Computed values

With PBEsol on r2SCAN geometries, we obtain for Ag at the Rh position in AlRh (space group Pm3̄m) (remark: not checked against measurements) a heat of solution of silver (references: bulk Ag and bulk Rh) of 2.66 eV. Calculations on Ir_i in amorphous CaMgSi₂O₆ (in charge state -1, EF = (E_VBM + E_CBM)/2, averaged over the most favourable site per cell) with HSE06 on r2SCAN geometries (remark: not checked against measurements; a learned potential made the glass) yield a solution energy relative to a free Ir atom of -2.04 eV. Calculations on Fe at the Ta position in Ta₅N₆ (space group P6₃/mcm) (most favorable crystallographically distinct site) with optB86b-vdW on r2SCAN geometries (remark: not checked against measurements) yield a heat of solution of iron (references: bulk Fe and bulk Ta) of 1.75 eV. Calculations on Al at the Si position in TiSi (space group Pnma) with PBEsol on r2SCAN geometries (remark: not checked against measurements) yield a heat of solution of aluminum (references: bulk Al and bulk Si) of 1.08 eV. Calculations on He bound to the Al vacancy in Al₃Ni₂ (space group P3̄m1) (vacancy-trapped He, energetically preferred among inequivalent Al sites, 5 Ni and 3 Al nearest neighbours, vacancy creation counted, relative to He gas, extracted Al to the pure element) with PBEsol on rescaled r2SCAN geometries (remark: not checked against measurements; a lower form may have been missed) yield an energy of solution ΔE_sol (ZPE not included) of 4.60 eV and an energy of dissolution (r2SCAN ZPVE included) of 4.66 eV. With optB86b-vdW on r2SCAN geometries, we obtain for a Be interstitial in Nb₂N (space group P3̄1m) (remark: not checked against measurements) a solution energy of Be relative to bulk Be of 1.96 eV. With r2SCAN, we obtain for Rh at the C position in WC (space group P6̄m2) (remark: not checked against measurements) a Rh impurity formation energy, referenced to bulk Rh and diamond of 7.53 eV. With optB86b-vdW on r2SCAN geometries, we obtain for Zr at the Ir position in IrO₂ (space group P4₂/mnm) (element-rich limits at μi = μi(pure element) or where a vacancy formation energy reaches zero, other compounds neglected) (remark: not checked against measurements) a heat of solution of bulk zirconium at the Ir-rich limit of -6.83 eV and a heat of solution of bulk zirconium at the O-rich limit of -9.67 eV.